DFT results

When S8 V5(100) surface in C2/m, #12 (VS$_{2}$ termination above VS$_{2}$, from the bulk band edges) is calculated with DFT (r2SCAN), the electron affinity is 5.40 eV.
When ordered ZnSn$_{0.5}$Ge$_{0.5}$P$_{2}$(101) surface in I$\bar{4}$, #82 (half a layer of P termination above Zn, P and Ge, from the bulk band edges) is calculated with hybrid DFT (HSE06), the electron affinity is 3.42 eV.
We ran DFT (r2SCAN) on the (010) surface of lammerite (Cu$_{3}$(AsO$_{4}$)$_{2}$) in P2$_{1}$/c, #14 (2 O termination above Cu, from the bulk band edges) and found that its electron affinity is 5.63 eV.
When Cu2 Hg1 Se4 Si1(112) surface in I$\bar{4}$2m, #121 (2 Se termination above Se, from the bulk band edges) is calculated with hybrid DFT (HSE06), the electron affinity is 4.87 eV.
We ran DFT (r2SCAN) on B2 F10 H1 Pr1(001) surface in P2$_{1}$/m, #11 (half a layer of F termination above F, from the bulk band edges) (remark: 4f levels left out) and found that its electron affinity is 2.78 eV.
We ran hybrid DFT (HSE06) on Ge1 Li1 O5 Ta1(11$\bar{2}$) surface in C2/c, #15 (O termination above O and Li, from the bulk band edges) and found that its electron affinity is 3.25 eV.
We ran r²SCAN+rVV10 on the (100) surface of Ba2MgAl2As4 in C2/m (ending in As over Al, from the bulk band edges) and found that its electron affinity is 3.67 eV.
When Mg2 O4 Ru1(100) surface in P4$_{1}$22, #91 (half a layer of O termination above 2 Mg, from the bulk band edges) is calculated with hybrid DFT (HSE06), the electron affinity is 3.21 eV.